Within r2SCAN meta-GGA, Cr$_3$Au (Cmmm, no. 65) (remark: not the ground state; doubtful) is found to have a ρ of 11.24 g/cc, a mean nearest-neighbour distance of 2.436 Å, a lattice parameter a of 2.980 Å, a b lattice parameter of 4.214 Å, a c-axis lattice parameter of 8.305 Å and an average distance from the Au site to its 14 nearest neighbors of 2.831 Å. Within DFT (PBEsol), ScMg3AlO6 (R3m) is found to have a ρ of 3.255 g/cc, a mean nearest-neighbour distance of 1.943 Å, a lattice parameter a of 3.250 Å, a c-axis lattice parameter of 40.31 Å and an average distance from the Mg site to its 4 nearest neighbors of 1.967 Å. Within r2SCAN meta-GGA, BaFeCoP2 (F222) is found to have a ρ of 5.916 g/cc, a mean nearest-neighbour distance of 2.407 Å, a lattice parameter a of 5.292 Å, a b lattice parameter of 12.59 Å and a c-axis lattice parameter of 15.88 Å. Sr$_3$Zn$_6$Al$_3$PbGe$_2$ (Fmm2, no. 42) was studied in r2SCAN meta-GGA, where its ρ equals 5.633 g/cc, its mean nearest-neighbour distance equals 2.730 Å, its lattice parameter a equals 6.237 Å, its b lattice parameter equals 18.73 Å, its c-axis lattice parameter equals 10.99 Å and its average distance from the Al site to its 5 nearest neighbors equals 2.599 Å. Within r2SCAN meta-GGA, Mn$_2$HgC (R$\bar{3}$m, no. 166) is found to have a ρ of 10.33 g/cc, a mean nearest-neighbour distance of 2.230 Å, a lattice parameter a of 2.992 Å, a c-axis lattice parameter of 20.06 Å and an average distance from the Hg site to its 12 nearest neighbors of 2.940 Å. Within r2SCAN meta-GGA, Zr2VSi2 (P4/mbm) is found to have a ρ of 5.675 g/cc, a mean nearest-neighbour distance of 2.553 Å, a lattice parameter a of 6.671 Å, a c-axis lattice parameter of 3.808 Å and an average distance from the Zr site to its 6 nearest neighbors of 2.750 Å. Within r2SCAN meta-GGA, V$_2$TaNbO$_8$ (Cmm2, no. 35) (opposite spins on successive (110) layers) is found to have a ρ of 6.293 g/cc and a mean nearest-neighbour distance of 1.962 Å. Li$_2$O (I4$_1$/amd, no. 141) was studied in r2SCAN meta-GGA, where its ρ equals 1.830 g/cc, its mean nearest-neighbour distance equals 1.878 Å, its lattice parameter a equals 6.271 Å, its c-axis lattice parameter equals 2.758 Å and its average distance from the Li site to its 2 nearest neighbors equals 1.878 Å. When Li2O (CaF2 type, Fm-3m) is measured, the density is 2.013 g/cm³.